Relaxed structures from a DFT study of these cases:
- Ti on Si's site with added H near the interface of Si4O5N2 on Si(001)
- Ti on Si's site near the interface of Si4O5N2 on Si(001)

They can include metastable forms and reference structures, such as a clean host or a free molecule. Learned potentials proposed many of the starting structures, and made any amorphous part.

A periodic cell (H7N22O54Si153Ti, charge +1), relaxed in r2SCAN:
237
Lattice="11.5491 0 0 0 11.5491 0 -0.5436 -0.5228 28.8671" pbc="T T T"
O 10.905 7.301 0.172
O 3.288 11.33 0.309
O 0.382 11.356 0.29
Si 10.289 11.424 0.488
Si 9.286 3.846 0.571
O 5.132 6.026 0.582
Si 4.553 7.536 0.646
Si 4.929 11.254 0.618
Si 2.188 3.556 0.654
Si 5.192 3.283 0.827
Si 9.457 7.451 1.01
Si 2.253 7.592 1.008
Si 1.832 11.356 1.111
Si 9.541 1.791 1.804
O 5.532 8.074 1.834
Si 5.454 5.242 2.029
Si 1.771 5.529 2.014
Si 9.53 9.589 1.951
Si 5.465 1.455 2.131
Si 1.817 1.829 2.229
Si 9.357 5.519 2.229
Si 5.511 9.666 2.279
Si 1.797 9.428 2.37
Si 7.56 1.724 3.252
Si 11.329 1.866 3.406
Si 7.365 5.617 3.408
Si 11.381 5.564 3.424
Si 7.593 9.662 3.378
Si 3.627 5.566 3.495
Si 11.315 9.466 3.505
Si 3.676 1.728 3.626
Si 3.665 9.573 3.733
Si 7.46 3.656 4.713
Si 7.468 7.622 4.692
Si 7.553 -0.058 4.809
Si 11.326 7.509 4.802
Si 11.333 11.457 4.778
Si 3.67 3.693 4.906
Si 11.343 3.71 4.856
Si 3.672 7.519 4.864
Si 3.614 11.454 5.047
Si 9.363 3.711 6.146
Si 9.373 7.547 6.123
Si 1.637 -0.104 6.246
Si 5.63 -0.113 6.215
Si 9.442 -0.094 6.185
Si 1.715 3.691 6.225
Si 5.615 3.682 6.203
Si 1.706 7.544 6.173
Si 5.613 7.567 6.175
Si 5.619 5.636 7.539
Si 9.36 5.641 7.519
Si 1.676 9.483 7.523
Si 5.585 9.492 7.545
Si 9.4 9.493 7.501
Si 1.689 1.793 7.604
Si 5.595 1.781 7.584
Si 9.399 1.81 7.559
Si 1.709 5.638 7.562
Si 3.65 1.772 8.908
Si 11.314 1.809 8.929
Si 3.668 5.648 8.895
Si 11.298 5.63 8.882
Si 3.615 9.508 8.86
Si 7.498 9.506 8.914
Si 11.317 9.498 8.881
Si 7.49 1.769 8.955
Si 7.489 5.661 8.955
Si 3.664 3.699 10.245
Si 3.628 7.605 10.238
Si 11.29 7.577 10.215
Si 7.456 -0.154 10.341
Si 3.633 -0.148 10.266
Si 11.31 -0.13 10.265
Si 7.501 3.707 10.271
Si 11.343 3.717 10.278
Si 7.451 7.615 10.304
Si 1.703 -0.118 11.609
Si 1.749 3.691 11.615
Si 5.577 3.732 11.616
Si 9.419 3.658 11.618
Si 1.665 7.525 11.556
Si 9.407 7.609 11.617
Si 5.496 -0.178 11.707
Si 9.414 -0.154 11.668
Si 5.502 7.744 11.664
Si 5.514 5.745 12.845
Si 9.457 5.626 12.851
Si 1.709 9.46 12.871
Si 1.734 1.781 13.024
Si 5.561 1.795 12.98
Si 9.446 1.758 13.044
Si 1.73 5.618 12.95
Si 9.37 9.495 13.063
Si 5.328 9.571 13.27
Si 7.49 5.781 14.054
Si -0.224 5.455 14.25
Si 3.673 5.771 14.298
Si -0.18 9.413 14.338
Si -0.168 1.723 14.428
Si 7.477 1.745 14.354
Si 3.676 1.987 14.373
Si 7.439 9.624 14.488
Ti 3.161 9.54 14.902
Si 7.344 3.854 15.301
Si -0.092 7.379 15.533
Si 7.536 7.562 15.597
Si 3.607 3.912 15.722
Si -0.145 -0.241 15.766
Si 3.823 0.211 15.841
Si -0.265 3.611 15.827
Si 7.67 -0.009 16.012
Si 3.776 7.407 16.028
Si 9.087 3.873 16.761
Si 5.647 4.412 16.817
Si 9.509 7.102 16.767
H 2.18 9.668 16.823
Si 5.837 6.736 16.974
Si 1.689 6.809 16.976
Si 1.858 11.184 16.966
Si 1.689 4.331 17.058
Si 5.656 0.138 17.266
N 9.309 5.447 17.411
Si 9.724 -0.044 17.451
O 8.348 2.802 17.842
O 1.376 7.747 18.299
H 6.239 9.512 18.295
O 5.446 10.088 18.265
O 6.044 3.95 18.387
N 9.792 7.645 18.415
O 9.477 10.243 18.448
O 10.27 1.115 18.506
N 5.733 1.354 18.507
O 2.018 3.6 18.505
O 6.294 7.022 18.537
Si 6.96 2.642 18.676
Si 9.727 6.018 18.947
Si 1.87 -0.108 19.339
Si 9.409 8.946 19.414
O 11.152 5.445 19.465
N 3.609 -0.134 19.583
O 3.433 8.628 19.613
Si 1.809 8.316 19.735
Si 4.402 9.91 19.681
Si 4.582 1.311 19.83
N 1.081 1.423 19.887
Si 7.167 7.058 19.912
Si 10.893 1.297 20.012
Si 1.948 2.99 20.006
N 7.791 8.699 19.976
N 8.511 5.934 20.13
N 1.214 9.953 20.075
O 7.435 2.353 20.183
N 3.499 2.485 20.581
O 1.381 7.062 20.744
O 7.574 -0.297 20.819
Si 0.456 5.661 20.837
O 10.378 9.018 20.763
O 10.62 -0.03 20.879
O 10.196 2.477 20.886
O 1.333 4.242 20.934
O 5.449 9.69 20.864
H 6.171 6.847 20.961
Si 7.068 9.746 21.113
Si -0.088 10.18 21.196
Si 7.079 1.189 21.282
N 5.393 1.14 21.38
Si 9.031 5.628 21.743
N 10.763 5.837 22.042
H 2.936 0.477 22.086
Si 3.892 1.589 22.103
O 8.644 4.129 22.202
Si 9.302 2.658 22.263
O 8.055 1.624 22.488
O 8.105 6.68 22.554
O 7.383 9.253 22.621
O 0.543 10.384 22.677
Si 7.249 7.796 23.342
O 5.653 7.447 23.361
O 10.235 2.454 23.552
O 3.937 2.044 23.658
Si 10.965 6.147 23.736
H 1.179 4.634 23.803
O 10.806 7.734 24.07
Si 1.011 10.89 24.182
N 0.865 5.446 24.319
O 3.232 8.091 24.326
O 2.522 -0.073 24.369
H 7.09 4.343 24.358
O 9.639 5.521 24.455
O 0.069 0.559 24.648
Si 4.712 7.512 24.686
Si 3.579 1.034 24.937
Si 10.497 1.675 24.948
N 7.844 7.733 24.937
N 0.877 9.477 25.122
N 7.109 4.94 25.173
Si 8.386 6.066 25.337
Si 10.902 8.75 25.344
O 4.92 0.272 25.419
O 4.606 6.022 25.355
O 9.79 9.916 25.416
Si 2.201 8.499 25.536
O 9.203 0.923 25.567
N 5.381 8.615 25.821
O 10.984 2.799 25.985
Si 1.349 5.547 25.978
Si 7.061 8.827 26.045
N 7.272 10.549 26.017
O 3.022 1.947 26.144
Si 5.728 5.138 26.166
O 1.809 7.077 26.207
Si 8.899 11.02 26.227
O 2.478 4.468 26.397
O 2.962 9.386 26.639
Si 5.935 -0.083 26.658
O 10.873 7.912 26.719
N 5.091 3.667 26.791
Si 3.398 3.286 27.024
N 0.006 5.259 27.022
N 8.87 6.143 26.957
Si 4.451 9.102 27.171
O 6.492 1.297 27.301
Si -0.399 3.62 27.362
O 6.287 6.038 27.408
Si 10.457 6.512 27.439
O 7.457 8.378 27.559
O 9.226 11.029 27.817
Si 6.077 2.752 27.928
N 5.095 10.539 27.879
Si 7.62 6.789 27.956
O 0.725 2.824 28.192
O 4.361 7.886 28.211
O 9.894 3.604 28.343
O 7.432 3.454 28.462
H 1.192 7.32 28.52
N 3.185 2.987 28.735

A periodic cell (H7N22O54Si153Ti, net moment 1 μB), relaxed in r2SCAN:
237
Lattice="11.5491 0 0 0 11.5491 0 -0.5436 -0.5228 28.8671" pbc="T T T"
O 10.905 7.302 0.168
O 3.29 11.331 0.305
O 0.385 11.358 0.287
Si 10.29 11.425 0.489
Si 9.288 3.847 0.571
O 5.133 6.029 0.581
Si 4.556 7.539 0.645
Si 4.931 11.256 0.618
Si 2.19 3.56 0.654
Si 5.194 3.286 0.828
Si 9.459 7.454 1.009
Si 2.257 7.597 1.007
Si 1.835 11.359 1.109
Si 9.544 1.792 1.804
O 5.539 8.079 1.828
Si 5.457 5.245 2.03
Si 1.776 5.533 2.011
Si 9.534 9.591 1.953
Si 5.469 1.457 2.13
Si 1.822 1.831 2.227
Si 9.36 5.521 2.227
Si 5.515 9.67 2.279
Si 1.801 9.433 2.37
Si 7.564 1.727 3.253
Si 11.335 1.868 3.404
Si 7.368 5.62 3.408
Si 11.386 5.569 3.42
Si 7.596 9.666 3.38
Si 3.63 5.569 3.495
Si 11.321 9.47 3.505
Si 3.679 1.731 3.625
Si 3.67 9.577 3.733
Si 7.465 3.66 4.714
Si 7.474 7.625 4.694
Si 7.558 -0.053 4.812
Si 11.353 3.715 4.85
Si 11.333 7.512 4.801
Si 11.34 11.461 4.779
Si 3.674 3.696 4.905
Si 3.677 7.522 4.865
Si 3.619 -0.092 5.048
Si 9.376 3.717 6.137
Si 9.381 7.551 6.122
Si 5.635 -0.108 6.218
Si 9.45 -0.087 6.186
Si 1.72 3.696 6.226
Si 5.619 3.686 6.204
Si 1.712 7.548 6.176
Si 5.618 7.571 6.176
Si 1.643 -0.1 6.25
Si 5.622 5.639 7.54
Si 9.375 5.642 7.513
Si 1.683 9.486 7.528
Si 5.591 9.496 7.546
Si 9.412 9.497 7.498
Si 1.695 1.8 7.607
Si 5.599 1.787 7.587
Si 9.415 1.823 7.553
Si 1.716 5.642 7.566
Si 3.653 1.776 8.914
Si 7.507 1.786 8.942
Si 11.322 1.812 8.936
Si 11.306 5.639 8.887
Si 3.672 5.656 8.902
Si 7.503 5.66 8.942
Si 3.622 9.512 8.866
Si 7.51 9.51 8.906
Si 11.323 9.501 8.887
Si 3.631 7.611 10.249
Si 11.309 7.582 10.228
Si 3.636 -0.144 10.271
Si 7.484 -0.136 10.315
Si 11.328 -0.128 10.273
Si 3.666 3.705 10.252
Si 7.503 3.716 10.272
Si 11.35 3.725 10.282
Si 7.472 7.608 10.285
Si 1.711 -0.135 11.63
Si 1.752 3.705 11.627
Si 5.58 3.747 11.625
Si 9.421 3.66 11.619
Si 1.673 7.566 11.586
Si 9.414 7.608 11.617
Si 5.534 7.741 11.638
Si 5.533 -0.155 11.668
Si 9.424 -0.163 11.667
Si 9.457 5.625 12.857
Si 5.507 5.761 12.857
Si 1.721 9.477 12.947
Si 1.731 1.783 13.02
Si 5.56 1.8 12.975
Si 9.447 1.752 13.037
Si 1.736 5.639 12.959
Si 9.38 9.487 13.075
Si 5.413 9.587 13.187
Si 7.488 5.779 14.059
Si 7.477 1.74 14.347
Si -0.223 5.45 14.257
Si 3.668 5.825 14.327
Si -0.188 9.402 14.341
Si -0.174 1.708 14.424
Si 3.671 2.013 14.364
Si 7.454 9.621 14.477
Ti 3.384 9.571 14.862
Si 7.333 3.845 15.301
Si -0.099 7.369 15.545
Si 7.51 7.56 15.603
Si 3.59 3.936 15.707
Si -0.147 -0.253 15.765
Si -0.275 3.591 15.823
Si 3.789 0.29 15.874
Si 7.662 -0.012 16.009
Si 3.722 7.43 16.093
Si 9.078 3.861 16.76
Si 5.634 4.404 16.815
Si 9.494 7.091 16.761
H 2.232 9.662 16.812
Si 1.86 11.165 16.948
Si 5.796 6.727 16.975
Si 1.664 6.774 17.005
Si 1.665 4.317 17.063
Si 5.632 0.175 17.241
Si 9.72 -0.05 17.441
N 9.297 5.435 17.412
O 8.341 2.799 17.854
H 6.156 9.472 18.183
O 5.403 10.092 18.233
O 1.335 7.723 18.324
O 6.033 3.942 18.388
N 9.78 7.634 18.413
O 9.48 10.236 18.446
O 10.255 1.106 18.511
N 5.744 1.343 18.532
O 2.014 3.579 18.505
O 6.291 7.014 18.535
Si 6.953 2.64 18.687
Si 9.719 6.008 18.943
Si 1.856 -0.123 19.312
Si 9.408 8.938 19.408
O 11.141 5.434 19.47
N 3.598 -0.14 19.589
O 3.421 8.617 19.608
Si 1.797 8.306 19.74
Si 4.39 9.902 19.657
Si 4.576 1.296 19.832
N 1.071 1.412 19.892
Si 7.163 7.055 19.903
Si 10.887 1.287 20.009
Si 1.939 2.973 20.003
N 7.796 8.689 19.982
N 8.505 5.925 20.131
N 1.211 9.941 20.087
O 7.425 2.365 20.202
N 3.492 2.475 20.586
O 7.568 -0.299 20.82
Si 0.454 5.651 20.835
O 1.38 7.048 20.762
O 10.373 9.01 20.765
O 5.444 9.681 20.838
O 10.612 -0.037 20.885
O 10.188 2.467 20.888
O 1.327 4.23 20.936
H 6.175 6.846 20.961
Si 7.059 9.742 21.097
Si -0.093 10.173 21.193
Si 7.068 1.186 21.284
N 5.384 1.129 21.391
Si 9.027 5.62 21.738
N 10.758 5.827 22.043
H 2.926 0.471 22.097
Si 3.881 1.583 22.101
O 8.641 4.123 22.212
Si 9.293 2.649 22.26
O 8.047 1.616 22.495
O 8.107 6.669 22.564
O 7.364 9.249 22.612
O 0.529 10.381 22.684
Si 7.244 7.793 23.332
O 5.649 7.436 23.363
O 10.228 2.447 23.552
O 3.925 2.043 23.659
Si 10.962 6.143 23.73
H 1.214 4.666 23.78
O 10.801 7.732 24.067
Si 1.006 10.887 24.18
N 0.864 5.448 24.319
O 3.229 8.087 24.328
O 2.517 -0.078 24.378
H 7.088 4.35 24.353
O 9.645 5.519 24.466
O 0.068 0.556 24.657
Si 4.71 7.51 24.685
Si 3.575 1.033 24.934
Si 10.494 1.673 24.946
N 7.84 7.735 24.931
N 0.875 9.474 25.125
N 7.109 4.941 25.172
Si 8.386 6.069 25.333
Si 10.9 8.746 25.339
O 4.918 0.272 25.418
O 4.604 6.022 25.36
O 9.787 9.913 25.416
Si 2.198 8.498 25.538
O 9.202 0.922 25.572
N 5.378 8.617 25.818
O 10.981 2.796 25.985
Si 1.349 5.546 25.976
Si 7.059 8.827 26.038
N 7.27 10.55 26.015
O 3.023 1.944 26.148
Si 5.729 5.138 26.166
O 1.811 7.075 26.212
Si 8.899 11.018 26.227
O 2.478 4.467 26.395
O 2.96 9.386 26.64
Si 5.933 -0.082 26.655
O 10.872 7.91 26.716
N 5.092 3.667 26.79
Si 3.399 3.285 27.023
N 0.005 5.258 27.019
N 8.867 6.146 26.955
Si 4.451 9.102 27.169
O 6.49 1.297 27.299
Si -0.398 3.62 27.36
O 6.288 6.037 27.409
Si 10.455 6.511 27.435
O 7.453 8.38 27.554
O 9.225 11.024 27.817
Si 6.078 2.752 27.928
N 5.096 10.539 27.876
Si 7.619 6.792 27.955
O 0.728 2.826 28.189
O 4.363 7.885 28.207
O 9.896 3.605 28.343
O 7.435 3.452 28.458
H 1.197 7.324 28.519
N 3.188 2.99 28.734

A periodic cell (H7N22O54Si153Ti, charge +1), relaxed in HSE06:
237
Lattice="11.5491 0 0 0 11.5491 0 -0.5436 -0.5228 28.8671" pbc="T T T"
O 10.909 7.278 0.16
O 0.385 11.349 0.324
O 3.294 11.316 0.34
Si 10.294 11.416 0.511
Si 9.293 3.83 0.566
O 5.146 6.028 0.609
Si 4.934 11.245 0.624
Si 2.191 3.564 0.664
Si 4.568 7.536 0.671
Si 5.176 3.287 0.826
Si 9.467 7.441 0.992
Si 2.268 7.581 1.029
Si 1.838 11.348 1.129
Si 9.559 1.784 1.822
O 5.537 8.067 1.867
Si 5.461 5.234 2.044
Si 1.792 5.523 2.038
Si 9.549 9.57 1.96
Si 5.472 1.455 2.131
Si 1.837 1.825 2.237
Si 9.375 5.511 2.221
Si 5.523 9.661 2.292
Si 1.81 9.418 2.385
Si 7.572 1.712 3.257
Si 11.351 1.853 3.414
Si 7.386 5.597 3.412
Si 11.396 5.553 3.427
Si 7.612 9.645 3.384
Si 3.643 5.559 3.514
Si 11.33 9.448 3.515
Si 3.693 1.718 3.634
Si 3.679 9.565 3.744
Si 7.484 3.64 4.722
Si 7.49 7.604 4.695
Si 7.574 -0.075 4.812
Si 11.347 7.491 4.809
Si 11.356 11.44 4.78
Si 3.693 3.681 4.914
Si 11.372 3.698 4.856
Si 3.691 7.511 4.875
Si 3.633 11.444 5.056
Si 9.4 3.687 6.142
Si 9.396 7.525 6.126
Si 9.468 -0.112 6.184
Si 1.739 3.675 6.231
Si 5.638 3.664 6.21
Si 1.726 7.527 6.181
Si 5.635 7.55 6.178
Si 5.652 11.418 6.217
Si 1.657 11.428 6.252
Si 5.641 5.622 7.543
Si 9.406 5.614 7.513
Si 1.7 9.465 7.529
Si 5.609 9.472 7.547
Si 9.434 9.471 7.498
Si 1.71 1.774 7.605
Si 5.621 1.76 7.584
Si 9.441 1.79 7.555
Si 1.734 5.623 7.569
Si 3.672 1.738 8.9
Si 7.529 1.752 8.933
Si 11.345 1.778 8.94
Si 3.689 5.607 8.906
Si 7.53 5.606 8.93
Si 11.335 5.606 8.9
Si 3.639 9.5 8.867
Si 7.529 9.501 8.901
Si 11.347 9.496 8.892
Si 3.676 3.655 10.243
Si 3.643 7.581 10.231
Si 7.585 7.569 10.235
Si 11.304 7.571 10.219
Si 3.651 -0.166 10.277
Si 7.521 -0.158 10.319
Si 11.351 -0.151 10.297
Si -0.193 3.688 10.283
Si 7.524 3.671 10.269
Si 5.63 7.65 11.543
Si 5.559 -0.174 11.65
Si 1.763 3.63 11.608
Si 5.589 3.647 11.603
Si 9.431 3.637 11.619
Si 1.668 7.543 11.595
Si 1.741 -0.168 11.651
Si 9.447 -0.156 11.684
Si 9.456 7.611 11.662
Si 9.475 5.604 12.845
Si 5.55 5.659 12.819
Si 1.724 5.554 12.94
Si 5.571 1.744 13.022
Si 1.736 1.745 13.06
Si 9.443 1.758 13.058
Si 1.797 9.495 13.052
Si 9.432 9.509 13.095
Si 5.565 9.559 13.15
Ti 3.714 7.898 13.322
Si 7.51 5.786 14.05
Si -0.224 5.437 14.266
Si 3.683 5.537 14.317
Si -0.187 1.703 14.445
Si 7.486 1.722 14.386
Si 3.674 1.831 14.424
Si -0.144 9.411 14.388
Si 7.531 9.639 14.534
H 3.865 10.317 15.181
Si 7.335 3.858 15.286
Si -0.113 7.365 15.535
Si 7.527 7.557 15.595
Si -0.171 -0.244 15.806
Si -0.267 3.606 15.841
Si 3.611 3.762 15.811
Si 3.747 7.486 15.829
Si 3.75 0.047 15.925
Si 7.621 0.005 16.076
Si 9.069 3.87 16.761
Si 5.651 4.45 16.811
Si 9.49 7.087 16.774
Si 1.708 6.869 16.917
H 1.633 1.722 17.039
Si 5.784 6.798 16.951
Si 1.725 0.225 17.055
Si 1.682 4.376 17.091
Si 5.592 0.022 17.366
N 9.296 5.438 17.414
Si 9.695 -0.033 17.481
O 8.304 2.775 17.788
O 1.431 7.843 18.211
O 5.366 10.154 18.22
O 6.058 3.974 18.354
N 9.761 7.647 18.403
O 9.468 10.239 18.448
O 10.26 1.119 18.534
N 5.668 1.385 18.481
O 6.283 6.991 18.502
Si 6.918 2.625 18.646
O 1.983 3.71 18.562
Si 9.698 6.025 18.953
Si 1.851 -0.032 19.385
Si 9.385 8.949 19.419
O 11.13 5.468 19.462
N 3.567 -0.074 19.626
O 3.432 8.693 19.563
Si 4.435 9.97 19.566
Si 1.828 8.385 19.68
Si 4.545 1.349 19.83
Si 7.136 7.083 19.888
Si 10.874 1.322 20.048
N 1.049 1.501 19.97
N 7.798 8.686 20.014
N 1.198 9.998 20.045
O 7.422 2.344 20.142
Si 1.922 3.053 20.053
N 8.482 5.945 20.125
N 3.481 2.544 20.599
O 1.361 7.118 20.664
O 10.385 9.03 20.742
O 7.555 -0.282 20.834
Si 0.442 5.726 20.82
O 5.417 9.731 20.82
O 10.618 -0.015 20.902
O 10.149 2.487 20.911
H 6.133 6.857 20.929
O 1.319 4.317 20.972
Si 7.019 9.76 21.084
Si -0.089 10.19 21.178
Si 7.051 1.205 21.263
N 5.371 1.191 21.37
Si 9.012 5.662 21.735
N 10.747 5.899 22.028
H 2.912 0.531 22.102
Si 3.88 1.63 22.103
O 8.643 4.166 22.213
Si 9.259 2.68 22.278
O 7.997 1.671 22.482
O 8.079 6.7 22.554
O 7.313 9.271 22.608
O 0.553 10.364 22.664
Si 7.215 7.82 23.323
O 5.628 7.44 23.37
O 10.174 2.456 23.579
O 3.944 2.058 23.671
H 1.229 4.725 23.736
Si 10.95 6.175 23.723
O 10.791 7.754 24.087
Si 1.006 10.887 24.16
H 7.071 4.374 24.347
N 0.844 5.462 24.309
O 3.223 8.087 24.346
O 2.505 -0.054 24.371
O 9.629 5.547 24.443
O 0.039 0.542 24.609
Si 4.703 7.513 24.695
Si 3.575 1.042 24.929
Si 10.485 1.661 24.947
N 7.817 7.751 24.923
N 0.878 9.484 25.127
N 7.105 4.953 25.172
Si 8.373 6.093 25.313
O 4.902 0.263 25.429
O 4.605 6.029 25.376
Si 10.905 8.758 25.36
Si 2.191 8.493 25.549
O 9.782 9.909 25.465
O 9.209 0.917 25.61
N 5.369 8.619 25.834
O 11.015 2.762 25.991
Si 1.336 5.542 25.962
Si 7.049 8.834 26.043
N 7.264 10.555 26.039
O 3.033 1.95 26.15
Si 5.732 5.147 26.171
O 1.799 7.068 26.214
Si 8.893 11.018 26.259
O 2.465 4.465 26.389
Si 5.918 -0.084 26.661
O 10.892 7.91 26.731
O 2.949 9.36 26.669
N 5.09 3.679 26.803
N 8.868 6.165 26.935
Si 3.396 3.294 27.016
N -0.007 5.246 27.005
Si 4.444 9.096 27.184
O 6.463 1.297 27.31
Si -0.407 3.609 27.352
O 6.296 6.029 27.423
Si 10.456 6.507 27.422
O 7.447 8.38 27.556
Si 6.061 2.751 27.933
Si 7.627 6.797 27.939
N 5.086 10.536 27.889
O 9.214 11.021 27.853
O 0.697 2.842 28.234
O 9.862 3.583 28.304
O 4.374 7.9 28.251
O 7.41 3.426 28.509
H 1.205 7.288 28.54
N 3.176 3 28.733

A periodic cell (H7N22O54Si153Ti, charge +1), relaxed in HSE06:
237
Lattice="11.5491 0 0 0 11.5491 0 -0.5436 -0.5228 28.8671" pbc="T T T"
O 10.919 7.295 0.173
O 3.297 11.338 0.337
O 0.389 11.37 0.325
Si 10.298 11.429 0.518
Si 9.3 3.843 0.574
O 5.138 6.045 0.608
Si 4.937 11.261 0.624
Si 2.199 3.572 0.656
Si 4.566 7.555 0.674
Si 5.187 3.299 0.83
Si 9.474 7.459 1.003
Si 2.266 7.607 1.032
Si 1.843 11.37 1.131
Si 9.561 1.801 1.825
O 5.538 8.087 1.868
Si 5.46 5.253 2.043
Si 1.793 5.541 2.026
Si 9.551 9.591 1.968
Si 5.477 1.47 2.136
Si 1.839 1.848 2.239
Si 9.375 5.527 2.226
Si 5.524 9.682 2.294
Si 1.812 9.443 2.39
Si 7.575 1.742 3.259
Si 11.352 1.885 3.415
Si 7.382 5.628 3.409
Si 11.4 5.582 3.421
Si 7.611 9.675 3.387
Si 3.64 5.584 3.509
Si 11.332 9.48 3.522
Si 3.695 1.747 3.635
Si 3.681 9.594 3.747
Si 7.482 3.675 4.721
Si 7.489 7.633 4.694
Si 11.354 -0.072 4.783
Si 7.574 -0.04 4.813
Si 11.347 7.519 4.807
Si 3.691 3.712 4.914
Si 11.372 3.734 4.854
Si 3.689 7.538 4.872
Si 3.631 -0.073 5.057
Si 9.398 3.743 6.138
Si 9.395 7.561 6.123
Si 5.652 -0.09 6.217
Si 9.466 -0.067 6.187
Si 1.737 3.716 6.229
Si 5.637 3.705 6.208
Si 1.725 7.561 6.179
Si 5.633 7.584 6.176
Si 1.654 -0.08 6.253
Si 9.44 1.849 7.545
Si 5.637 5.659 7.545
Si 9.399 5.662 7.527
Si 1.693 9.503 7.521
Si 5.608 9.511 7.538
Si 9.43 9.51 7.489
Si 1.708 1.819 7.605
Si 5.618 1.804 7.583
Si 1.733 5.66 7.571
Si 3.636 9.533 8.847
Si 3.669 1.802 8.903
Si 7.533 1.821 8.923
Si 11.34 1.839 8.937
Si 3.687 5.671 8.907
Si 7.518 5.67 8.944
Si 11.335 5.659 8.905
Si 7.529 9.529 8.892
Si 11.338 9.522 8.881
Si 3.644 -0.125 10.246
Si 3.639 7.641 10.237
Si 11.333 7.617 10.236
Si 7.538 -0.104 10.274
Si 11.332 -0.109 10.262
Si -0.188 3.742 10.296
Si 3.673 3.721 10.254
Si 7.507 3.731 10.28
Si 7.522 7.628 10.269
Si 1.722 -0.071 11.605
Si 5.574 -0.042 11.581
Si 1.767 3.709 11.636
Si 5.576 3.748 11.633
Si 9.424 3.67 11.617
Si 1.706 7.607 11.61
Si 9.447 7.628 11.626
Si 5.561 7.741 11.597
Si 9.443 -0.134 11.673
Si 9.467 5.637 12.843
Si 5.536 5.777 12.845
Si 1.735 1.797 13.048
Si 5.553 1.816 13.011
Si 9.434 1.775 13.042
Si 1.714 5.654 12.953
Si 1.669 9.571 12.959
Si 5.726 9.688 13.034
Si 9.442 9.506 13.073
Si 7.503 5.793 14.052
Si -0.234 5.441 14.26
Si 3.671 5.776 14.292
Ti 3.71 8.97 14.255
Si -0.196 1.699 14.422
Si 7.477 1.718 14.367
Si 3.66 1.786 14.425
Si -0.172 9.434 14.419
Si 7.574 9.649 14.543
Si 7.326 3.853 15.262
Si -0.142 7.36 15.538
Si 7.518 7.554 15.602
Si 3.756 -0.27 15.679
Si 3.576 3.843 15.744
Si -0.176 -0.224 15.82
Si 11.248 3.586 15.819
Si 7.619 -0.006 16.067
H 3.658 8.791 16.108
Si 3.713 7.223 16.279
Si 9.043 3.847 16.751
Si 5.63 4.386 16.786
Si 9.47 7.06 16.803
Si 1.804 0.107 16.988
H 1.855 1.609 16.974
Si 5.877 6.703 17.037
Si 1.632 4.298 17.085
Si 1.542 6.758 17.053
Si 5.545 -0.091 17.28
N 9.288 5.405 17.436
Si 9.68 -0.057 17.486
O 8.274 2.719 17.738
O 5.334 10.065 18.181
O 6.011 3.875 18.323
O 1.293 7.792 18.296
N 5.624 1.288 18.404
N 9.758 7.608 18.428
O 9.47 10.201 18.446
O 10.225 1.096 18.542
O 1.966 3.633 18.541
Si 6.884 2.529 18.583
O 6.355 6.874 18.574
Si 9.71 5.985 18.977
Si 1.845 -0.095 19.353
Si 9.39 8.92 19.435
O 11.151 5.441 19.476
O 3.4 8.628 19.528
Si 4.419 9.9 19.539
N 3.557 -0.146 19.607
Si 1.798 8.34 19.73
Si 4.533 1.276 19.788
N 1.041 1.438 19.935
Si 10.864 1.288 20.043
Si 1.917 2.986 20.035
Si 7.183 7.025 19.961
N 7.811 8.639 20.035
O 7.406 2.254 20.074
N 1.194 9.961 20.072
N 8.519 5.894 20.168
N 3.478 2.478 20.563
O 1.382 7.064 20.725
O 7.55 -0.341 20.82
Si 0.457 5.67 20.846
O 10.389 9.003 20.759
O 5.408 9.66 20.789
O 10.599 -0.042 20.905
O 10.154 2.464 20.907
O 1.326 4.253 20.963
H 6.165 6.814 20.99
Si 7.006 9.711 21.082
Si 7.048 1.15 21.228
Si -0.096 10.174 21.198
N 5.369 1.13 21.328
Si 9.037 5.619 21.778
H 2.918 0.478 22.088
Si 3.885 1.578 22.072
N 10.768 5.847 22.057
O 8.643 4.126 22.241
Si 9.259 2.639 22.275
O 7.992 1.633 22.442
O 8.103 6.677 22.574
O 7.295 9.24 22.612
O 0.542 10.371 22.68
Si 7.221 7.792 23.337
O 5.638 7.404 23.384
O 3.96 2.027 23.634
O 10.173 2.408 23.572
Si 10.97 6.158 23.747
H 1.246 4.706 23.771
O 10.806 7.739 24.094
Si 1.014 10.886 24.176
N 0.865 5.455 24.332
O 2.517 -0.061 24.37
H 7.087 4.362 24.369
O 3.232 8.078 24.351
O 9.643 5.535 24.462
O 0.059 0.543 24.647
Si 4.71 7.502 24.707
Si 3.591 1.038 24.916
N 7.83 7.743 24.934
Si 10.491 1.654 24.962
N 0.886 9.478 25.131
N 7.116 4.952 25.186
Si 8.387 6.086 25.332
O 4.918 0.265 25.424
O 4.611 6.024 25.396
Si 10.914 8.752 25.364
O 9.791 9.903 25.465
O 9.215 0.91 25.621
Si 2.202 8.493 25.554
N 5.377 8.617 25.834
O 10.999 2.781 25.988
Si 1.353 5.546 25.984
Si 7.057 8.831 26.047
N 7.272 10.552 26.039
O 3.05 1.962 26.126
Si 5.744 5.145 26.186
O 1.814 7.072 26.23
Si 8.901 11.009 26.265
O 2.48 4.468 26.403
Si 5.929 -0.081 26.661
O 10.9 7.91 26.736
O 2.961 9.372 26.663
N 5.104 3.676 26.807
Si 3.411 3.291 27.017
N 0.006 5.252 27.021
N 8.88 6.164 26.952
Si 4.454 9.104 27.184
O 6.475 1.298 27.311
Si -0.399 3.613 27.357
O 6.307 6.031 27.435
Si 10.468 6.512 27.439
O 7.455 8.383 27.56
Si 6.076 2.751 27.938
N 5.092 10.545 27.888
O 9.218 11.014 27.858
Si 7.636 6.802 27.952
O 0.714 2.837 28.218
O 4.378 7.909 28.249
O 9.883 3.593 28.325
O 7.427 3.431 28.5
H 1.205 7.325 28.544
N 3.188 2.996 28.731
